Simulation summary

rev-vdW-DF2 run on AlBNSb in No. 156, at 4 GPa finished: density of states within about 0.4 eV of the Fermi level = 0.155 states/eV per atom
PBEsol run on Sc5BiSiSe3S2 in No. 8 finished: density of states within about 0.4 eV of the Fermi level = 0.413 states/eV per atom
rev-vdW-DF2 run on V2S5 in P21/m finished: density of states within about 0.4 eV of the Fermi level = 0.255 states/eV per atom
r²SCAN+rVV10 run on Pt3HfTeSe7 in No. 156, at 1 GPa finished: density of states within about 0.4 eV of the Fermi level = 0.242 states/eV per atom
r²SCAN run on Ti2Nb4Ni9 in No. 8 finished: density of states within about 0.4 eV of the Fermi level = 0.902 states/eV per atom
BEEF-vdW run on Fe3Si4 in No. 12, spins alternating (010) planes finished: density of states within about 0.4 eV of the Fermi level = 0.853 states/eV per atom, largest spin moment on one atom = 1.246 μB, energy relative to the ferromagnetic start = 28.83 meV per Fe atom
r²SCAN run on PdPb in Pnma finished: density of states within about 0.4 eV of the Fermi level = 0.354 states/eV per atom
LDA run on V3Cr4 in No. 148, at 5 GPa finished: density of states within about 0.4 eV of the Fermi level = 0.839 states/eV per atom
optB88-vdW run on TaS2 in No. 42, started as Cmm2 finished: density of states within about 0.4 eV of the Fermi level = 0.647 states/eV per atom, energy relative to the Fmm2 structure = 0.38 meV/atom
mTASK run on La2SbSe in Imma finished: density of states within about 0.4 eV of the Fermi level = 0.365 states/eV per atom
r²SCAN run on ZrSi5CGe5 in No. 156 finished: density of states within about 0.4 eV of the Fermi level = 0.387 states/eV per atom
r²SCAN run on Ba3SrCo2O9 in No. 164 finished: density of states within about 0.4 eV of the Fermi level = 0.549 states/eV per atom, spin polarisation near the Fermi level = -94.70 %, largest spin moment on one atom = 1.386 μB
r²SCAN-L run on Hf3Mn3Ru4Ir2 in P4/mmm finished: density of states within about 0.4 eV of the Fermi level = 0.549 states/eV per atom, spin polarisation near the Fermi level = 64.45 %, largest spin moment on one atom = 3.657 μB
PBEsol run on Ga3PAs2 in No. 12, C2/m order with 50% unlike pairs finished: density of states within about 0.4 eV of the Fermi level = 0.456 states/eV per atom, energy relative to the C2/m order with 56% unlike pairs = -4.413 meV/atom
PBEsol run on Fe2CoMn3 in No. 10, -0.5% biaxial strain in the (010) plane finished: density of states within about 0.4 eV of the Fermi level = 1.272 states/eV per atom, largest spin moment on one atom = 1.155 μB, energy relative to the unstrained cell = 0.987 meV/atom, mean in-plane stress, positive in tension = -3.189 GPa
PBEsol run on ScSb2 in No. 129, on the lattice of USb2 finished: density of states within about 0.4 eV of the Fermi level = 0.737 states/eV per atom
HSE06 run on Au3Ag4Cu2In3 in No. 156 finished: density of states within about 0.4 eV of the Fermi level = 0.215 states/eV per atom
LDA run on Ni2AgPb in No. 225 finished: density of states within about 0.4 eV of the Fermi level = 0.632 states/eV per atom
vdW-DF2 run on Al4Zr2C5 in No. 166, +0.75% biaxial strain in the (10-10) plane finished: density of states within about 0.4 eV of the Fermi level = 0.164 states/eV per atom
r²SCAN run on Pb2CdSnTe4 in No. 66, +1.6% uniaxial strain along [100] finished: density of states within about 0.4 eV of the Fermi level = 0.077 states/eV per atom, energy relative to the unstrained cell = 1.262 meV/atom, uniaxial stress, positive in tension = 0.812 GPa
TM run on MgCu2GeTe4 in No. 38 finished: density of states within about 0.4 eV of the Fermi level = 0.394 states/eV per atom
HSE06 run on Cu3SbTe4 in Fmm2, I-4 order finished: density of states within about 0.4 eV of the Fermi level = 0.185 states/eV per atom
optPBE-vdW run on TaNiPt in C2/m, +3% biaxial strain in the (001) plane finished: density of states within about 0.4 eV of the Fermi level = 0.566 states/eV per atom
r²SCAN run on Ba4Mo2SO7 in No. 12 finished: density of states within about 0.4 eV of the Fermi level = 0.390 states/eV per atom
PBEsol run on CsUTiTe5 in Pmma, +0.8% biaxial strain in the (001) plane finished: density of states within about 0.4 eV of the Fermi level = 0.915 states/eV per atom, spin polarisation near the Fermi level = 61.09 %, largest spin moment on one atom = 1.712 μB, mean in-plane stress, positive in tension = 0.512 GPa
LDA run on RuIrO4 in Pmn21 finished: density of states within about 0.4 eV of the Fermi level = 0.550 states/eV per atom, shear modulus (Hill average) = 100.1 GPa, Young's modulus (Hill average) = 272.1 GPa, Poisson's ratio (Hill average) = 0.359, longitudinal speed of sound in a polycrystal = 6.854 km/s, transverse speed of sound in a polycrystal = 3.211 km/s
r²SCAN run on Pd9Ni2Au in No. 123, at 3 GPa finished: density of states within about 0.4 eV of the Fermi level = 1.172 states/eV per atom, spin polarisation near the Fermi level = -47.94 %, largest spin moment on one atom = 1.036 μB
PBEsol run on Mn14RuCo in No. 123 finished: density of states within about 0.4 eV of the Fermi level = 1.451 states/eV per atom
SCAN run on HfTi7S8 in No. 187 (remark: doubtful: the average over energy may be far from the value at the Fermi level itself, and can even change the other way) finished: density of states within about 0.4 eV of the Fermi level = 0.243 states/eV per atom
TM run on orthorhombic MnCoSi in No. 62, -2% uniaxial strain along [010] finished: density of states within about 0.4 eV of the Fermi level = 0.505 states/eV per atom, spin polarisation near the Fermi level = -29.87 %, largest spin moment on one atom = 3.068 μB [lab value: unstrained MnCoSi (TiNiSi type, Pnma): ordered moment 3 μB (for Mn, approximate)]
HSE06 run on Ti6NbAl5 in No. 65, +2.4% biaxial strain in the (010) plane, other dimensions held finished: density of states within about 0.4 eV of the Fermi level = 0.562 states/eV per atom, energy relative to the unstrained cell = 17.06 meV/atom, mean in-plane stress, positive in tension = 6.598 GPa
PBEsol run on Sr4Ru2CoNiSi4 in No. 1 finished: density of states within about 0.4 eV of the Fermi level = 0.615 states/eV per atom, energy relative to the I-42m order = 3.082 meV/atom